Calculated properties

At the hybrid DFT (HSE06) level, Ga on Al's site next to a vacancy of N in wurtzite AlN in P63mc (charge +2, spin 1/2, about Cs symmetry, nucleus: N with 3 Al at 1.88 to 1.91 Å and 1 Ga at 1.90 Å, 1.9 Å from the atom with the most spin) shows a principal ¹⁴N hyperfine value (smallest in size) of 3.06 MHz, a principal ¹⁴N hyperfine value (middle in size) of 3.10 MHz, a principal ¹⁴N hyperfine value (largest in size) of 10.6 MHz and a core-polarization part of the isotropic ¹⁴N hyperfine coupling of -2.34 MHz.